DFT results

Formula	Symmetry	Case	Theory	Remark	²⁷Al principal hyperfine constant A$_{ii}$ (smallest in magnitude) [MHz]	Principal ²⁷Al hyperfine coupling of second-largest magnitude [MHz]	Largest-magnitude principal component of A(²⁷Al) [MHz]
alpha-Al2O3	R-3c	Ca on Al's site next to interstitial Cu, charge +1, spin 1/2, about C1 symmetry, nucleus: Al with 6 O at 1.81 to 2.01 Å and 1 Cu at 2.23 Å, 2.23 Å from the atom with the most spin	hybrid DFT (HSE06)	the isotropic part lacks core polarization	-4.39	-6.87	-7.42
AlN	-	substitutional Mn impurity at the Al site, charge +2, spin 1, about C3v symmetry, nucleus: Al with 4 N at 1.86 to 2.00 Å, 3.1 Å from the atom with the most spin, mean of 3 alike	hybrid DFT (HSE06)	the isotropic part lacks core polarization	6.10	6.34	9.66